Calculated properties

We ran r2SCAN with half a core hole on an O atom (neighbours In at 2.08 Å (which has 4 O), In at 2.09 Å (5 O), In at 2.13 Å (3 O); 2.43 Å from the defect) at an O vacancy (charge 0; the missing O was bonded to 2 In and 1 Ga; nearest metals In at 1.5 Å, Ga at 1.7 Å, Zn at 2.5 Å, In at 2.7 Å and Ga at 3.0 Å) in low-density non-crystalline InGaZnO4 (mass density 4.75 g/cm³) (1 eV broadening, energy scale calibrated to ZnO's measured peak) (remark: such values missed their lab check; a learned potential made the glass; includes a lasting rearrangement of the glass) and found that its X-ray absorption onset E_onset at the O K edge (0.25 Mb criterion) is 531.37 eV, its spectral centroid Ec of the oxygen K-edge absorption in the range 528 to 548 eV is 538.24 eV, its oxygen K-edge absorption peak energy (1st of 4 peaks) is 533.0 eV, its energy of the 2nd of 4 maxima in the oxygen K-edge X-ray absorption spectrum is 536.8 eV, its energy of the 3rd of 4 absorption maxima at the oxygen K edge is 538.8 eV and its energy position of peak 4 of 4 in the O K-edge X-ray absorption near-edge structure is 544.9 eV. We ran BEEF-vdW on rev-vdW-DF2 geometries on an ordered monolayer of the phosphonic acid C18H39O3P (R-PO(OH)2 → RPO3H* + ½ H2, R = octadecyl) on bare Ir(111) surface (4.49 molecules per nm², 2 per cell) (remark: this kind of calculation missed its lab check; such changes were mostly too negative; a proton has passed between the heads, so the equation gives their average form) and found that its work function shift relative to the uncoated surface is -2.27 eV. We ran r2SCAN on wurtzite CdS (P63mc) with Ga on 2.78% of the Cd sites (5.5×10²⁰ cm⁻³) (periodic array of neutral dopants, at the undoped r2SCAN+rVV10 lattice, no spin-orbit coupling) (remark: the same calculation in HSE06 missed its lab check) and found that its calculated ΔEg (undoped host, same electron density, jellium background) is -0.016 eV, its blue shift of the absorption edge of the undoped host at the same electron concentration in jellium is 1.077 eV, its optical effective mass for the same electron doping modelled by a uniform neutralising background instead of dopants is 0.375 m₀ and its bare plasma frequency ωp of the dopant-free host with equally many electrons in jellium is 1.43 eV. When the band of the skeletal bend at CH bonded to two C and Co (mixed with the antisymmetric Co-C stretch of CH bonded to two C and Co; 2 modes per cell) at the reacting site after the step CoCp(CO)2 → Co(C5H5)(CO)* + CO* on clean Mo(110) surface (1.1 nm² cell) is calculated with r2SCAN+rVV10 (remark: such values missed their lab check in r2SCAN+rVV10; the product may have lower forms), the harmonic freq. (intensity-weighted avg.) is 589 cm^-1 and the harmonic vibrational frequency upon H-to-D isotopic substitution is 525 cm^-1. When an O atom (bonded to 2 Si at 1.62 to 1.64 Å with an angle of 132°; 3.1 Å from the defect's centre; 2.9 Å into the amorphous SiO2 from the interface) at an O vacancy (charge 0; 0.2 Å into the Si0.5Ge0.5 from the interface) in a stack of SiO2/strained-Si0.5Ge0.5(001) (in-plane lattice constant of Si) is calculated with r2SCAN ΔSCF on HSE06 geometries (remark: atoms' shifts narrowly missed their lab check; one small model of the interface; the alloy is an ordered stand-in), the O 1s BE shift (reference: mean peak position inside the amorphous SiO2, defect absent) is -0.16 eV. We ran HSE06 on a Be substitutional on Ga neighboring an As substitutional on N in gallium mononitride (charge 0, spin 1/2, about Cs symmetry, nucleus: Be with 3 N at 1.73 Å and 1 As at 2.28 Å, part of the defect, 2.28 Å from the atom with the most spin) and found that its atomic p spin population ρp (PAW sphere) is 0.022 electrons. We ran LAK on r2SCAN geometries on an O atom (bonded to 1 Ga and 2 Zn; 2.67 Å from the defect) at an O vacancy holding one H (charge +1; as H on metal; the missing O was bonded to 2 In and 1 Ga; nearest metals Ga at 1.9 Å, In at 1.9 Å, In at 2.5 Å, Ga at 2.9 Å and Zn at 3.0 Å) in amorphous indium gallium zinc oxide with an atomic ratio of In:Ga:Zn = 2:3:1 (remark: such values missed their lab check; a learned potential made the glass) and found that its C_Q(¹⁷O) is 5.34 MHz. We ran r2SCAN+rVV10 on the reaction O-H* + VCp2 → O-V(C5H5)* + CpH (first ligand exchange) on hydroxylated (101) surface of α-cristobalite SiO2, 4.9 OH nm⁻², all single silanols (1.63 nm² cell) (remark: this method missed its lab check on barriers; a second program differs on some of this step's energies) and found that its Ea (relative to the adsorbed state) is 1.10 eV, its ΔE‡ measured from the infinitely separated reactants is 0.37 eV, its energy barrier of the reverse surface reaction, from adsorbed products is 0.80 eV and its overall energy barrier including desorption (largest rise from any state to a later one) is 1.69 eV.